{"compound": "monoclinic YAl₃N₄", "space_group": "Cm, monoclinic", "system": "scandium replacing aluminum, ordered compound, not a random alloy, Wyckoff site 2a, 4 × N at d_avg = 1.95 Å", "method": "r2SCAN", "distance from the Sc atom to its nearest neighbour, N (charge 0) [Å]": 2.04, "displacement of the Sc atom from the lattice site (charge 0) [Å]": 0.14}